DFT results

DFT-r2SCAN predicts that Hf2ON2 (space group I4/mmm) has an electron density of states mass of 1.1 m_e, an effective density of conduction states at 300 K of 2.7e+19 per cm³, a distance to the next conduction band of 0.76 eV, a hole mass of 0.64 m_e, a hole density of states mass of 5.2 m_e and an effective density of valence states at 300 K of 2.9e+20 per cm³. r²SCAN+rVV10 predicts that Ga2TeSeS (space group Cc) has an electron density of states mass of 0.17 m_e, an effective density of conduction states at 300 K of 1.7e+18 per cm³, a distance to the next conduction band of 0.49 eV, a hole mass of 0.70 m_e, a hole density of states mass of 1.6 m_e and an effective density of valence states at 300 K of 5e+19 per cm³. r²SCAN+rVV10 predicts that C8H18Cu2I2N2 (space group P2_1/c) has an electron density of states mass of 1.9 m_e, an effective density of conduction states at 300 K of 6.3e+19 per cm³, a distance to the next conduction band of 0.23 eV, a hole mass of 10 m_e, a hole density of states mass of 14 m_e and an effective density of valence states at 300 K of 1.3e+21 per cm³. r²SCAN+rVV10 predicts that K3La2ScS6 (space group C2/m) has an electron density of states mass of 1.3 m_e, an effective density of conduction states at 300 K of 3.9e+19 per cm³, a distance to the next conduction band of 0.21 eV, a hole mass of 1.3 m_e, a hole density of states mass of 2.2 m_e and an effective density of valence states at 300 K of 8.5e+19 per cm³.